Calculated properties

At the r²SCAN level, Cl6 Na2 Sn1 [P312, no. 149] shows a net magnetic moment μ of 0.0 μ_B/atom.